DFT results

La3NPBi [P21/m] was studied in PBEsol, where its volume equals 30 Å³ per atom.
Within r2SCAN, V_Zn× in PtZn3 [Pm-3m] (32 atoms per supercell) is found to have a mean outward shift of the defect site's first shell of neighbours of -0.049 Å and a largest shift of a host atom of 0.100 Å.
Within r2SCAN+SOC, Te_As× (site 2 of 2) in La6BiAs3Te2 [P-1] (36-atom cell, μi = μi(pure element)) (remark: doubtful: it includes the strain energy of another functional's geometry) is found to have a formation energy of 0.2 eV.
Within r2SCAN, N_O (3-fold site) in PdAgO3 [Cmmm] (1-in-18 replacement) is found to have a lattice constant a of 7.269 Å, a lattice constant b of 10.41 Å, a lattice constant c of 3.099 Å, a mean distance from the doped site to its 3 nearest neighbours of 2.005 Å and a change in volume per atom of -0.348 %.
Cu7Si [Immm] was studied in HSE06, where its density of states within about 0.4 eV of the Fermi level equals 0.200 states/eV per atom.
The (11-20) surface of Li2HCl [R-3m] (t_film = 8.3 Å) was studied in PET-OMat-S+D3(BJ) (machine-learned potential), where its surface energy equals 0.5 J/m².
Within GFN1-xTB (tight binding), a sheet of NbMo3S4Se4 is found to have a density of states within about 0.4 eV of the Fermi level of 0.536 states/eV per atom.
trivanadium tetrasulfide (V3S4) [C2/m] was studied in LDA (VWN), where its density of states within about 0.4 eV of the Fermi level equals 0.641 states/eV per atom, its spin polarisation near the Fermi level equals 13.91 % and its largest spin moment on one atom equals 1.428 μB.
Cr substituting for V in Ca3VN3 [Cmcm] (1 in 4) was studied in LDA (remark: doubtful), where its net spin moment of the cell equals 0.000 μB and its largest spin moment on one atom equals 0.000 μB.
Within optB88-vdW, the (100) surface of AuInTe2 [P21] (20.5 Å film) is found to have an ionization potential of 5.3 eV.
The (010) surface of InGa3AlP5 [Cm] (5.9 Å film) was studied in r2SCAN+D4, where its ionization potential equals 5.7 eV.
Within r2SCAN, the (10-10) surface of CoPd [P-3m1] (t_film = 4.6 Å) is found to have a work function of 4.9 eV.
The (110) surface of quaternary Heusler MnRhCoSn [F-43m] (t_film = 4.3 Å) was studied in PBEsol, where its work function equals 4.5 eV.
Within PBEsol, the (010) surface of Hg3ZnS4 [Cm] (t_film = 6.1 Å) is found to have an ionization potential of 5.7 eV.
V_Al× (site 2 of 2) in In2GaAlP4 [Pm] (32 atoms per supercell) was studied in PBEsol, where its calculated gap between filled and empty levels equals 0.000 eV.
A slab model of the (100) surface of NbNiAs (around 9 angstroms thick, outermost arsenic swapped out for antimony) was studied in MS1, where its density of states within about 0.2 eV of the Fermi level equals 0.619 states/eV per atom.
SrPt2GaAl [I-4m2] was studied in r2SCAN, where its density of states within about 0.2 eV of the Fermi level equals 0.439 states/eV per atom.
Within PET-OMAD-S (machine-learned potential), the (100) surface of W5Mo4 [C2/m] (t_film = 18.9 Å) is found to have a surface energy of 4.1 J/m².
Within BEEF-vdW, A15 Ta3Sn is found to have a density of states within about 0.4 eV of the Fermi level of 1.008 states/eV per atom.
Ga_Hg (site 3 of 4) in CdHg2Te3 [Pm] (1-in-8 replacement) was studied in HSE06, where its substitution energy equals 0.4 eV.
TaPbSeS [C2/m] was studied in r2SCAN, where its density equals 8.933 g/cm³, its mean distance to the nearest neighbour equals 2.625 Å, its lattice constant a equals 37.30 Å, its lattice constant b equals 3.417 Å, its lattice constant c equals 5.895 Å and its β of the conventional cell equals 98.97 °.
Within r2SCAN, Sc4In2AlN7 [Imm2] is found to have a lattice constant a of 3.176 Å, a lattice constant b of 4.522 Å and a lattice constant c of 22.10 Å.
TiNbRu2 [P4/mmm] was studied in HSE06, where its density of states within about 0.2 eV of the Fermi level equals 0.591 states/eV per atom.
Within PBEsol, a Sr substitutional on Fr in Fr2Pd3Te4 [Fmmm, no. 69] (on 1 of 8 sublattice sites) is found to have a substitution energy of 0.0 eV.
Pd_Ag× in PdAu9Ag2 [P4/mmm] (24-atom cell, μi = μi(pure element)) was studied in PBEsol, where its formation energy equals -0.2 eV.
Within MACE-MPA-0 (machine-learned potential), NaBeP [P-6m2] (remark: without LO-TO splitting) is found to have a highest zone-center phonon frequency of 583 cm⁻¹.
Within MACE-MPA-0 (machine-learned potential), Sr3Au2Sn2Pb2 [Cm] is found to have a bulk modulus of 34 GPa.
Within r2SCAN, a neutral Mo interstitial in TaMoS2Te2 [Pm] (24-atom cell, from the pure elements) (remark: doubtful: it includes the strain energy of another functional's geometry) is found to have a formation energy of 1.4 eV.
A neutral Mn vacancy (next to 12 Ni) in Mn2CoNi5 [P4/mmm] (32-atom cell) was studied in PBEsol, where its density of states within about 0.4 eV of the Fermi level equals 1.437 states/eV per atom, its spin polarisation near the Fermi level equals 12.87 %, its net spin moment of the cell equals 32.1 μB and its largest spin moment on one atom equals 2.980 μB.
The (111) surface of Co3Ni [Pm-3m] (t_film = 4.0 Å) was studied in PBEsol, where its surface energy equals 2.4 J/m².
Te_As in AlB3P3As [Pm] (1-in-8 replacement) was studied in r2SCAN, where its lattice constant a equals 5.690 Å, its lattice constant b equals 3.390 Å, its lattice constant c equals 5.996 Å, its mean distance from the doped site to its 4 nearest neighbours equals 2.331 Å and its change in volume per atom equals 0.977 %.
MnCo5 [P4/mmm] was studied in SevenNet-0 (machine-learned potential), where its elastic constant C44 equals 103.2 GPa, its Poisson's ratio (Hill average) equals 0.251, its longitudinal speed of sound in a polycrystal equals 4.997 km/s, its transverse speed of sound in a polycrystal equals 2.882 km/s and its elastic Debye temperature equals 434.8 K.